First-principles data

clean, 2×1-reconstructed (001) face of silicon, band of the umbrella of SiH3 bonded to Sn (one mode per cell) at the reacting site after the step SiH4(g) → SiH3* + H* (at the two atoms of one dimer (bare Si and bare Sn)), 2.4 nm² per periodic cell by r2SCAN+rVV10 (remark: the product may have lower forms) -> harmonic vibrational wavenumber ν̃ 835 cm-1, harmonic wavenumber ν̃ of the deuterated analogue (D instead of H) 618 cm-1
SiO<sub>2</sub> (amorphous, surface OSiMe3: 2.1 nm⁻², surface OH: 2.1 nm⁻²), band of the antisymmetric C-H stretch of CH3 bonded to Si (18 modes per cell), 1.5 nm² per periodic cell by r2SCAN+rVV10 (remark: such values missed their lab check in r2SCAN+rVV10; one small patch, and a learned potential made the glass) -> intensity-weighted mean harmonic frequency 3098 cm-1, anharmonic vibrational frequency in the Morse approximation 2972 cm-1, harmonic wavenumber ν̃ of the deuterated analogue (D instead of H) 2291 cm-1